Computed values

When hexagonal GeSb4Te7 (space group P-3m1, No. 164) is calculated with SCAN0, the computed lowest direct band-gap energy E_dir is 1.105 eV.